HISS run on O vacancy with extra NH, near the a-ZrO2/a-Al2O3 interface, 0.1 Å into the amorphous Al2O3 from interface 1 (remark: one site in one model; the same calculation in HSE06 missed its lab check) finished: defect level (+2/0) above EV of a-ZrO2 = 2.12 eV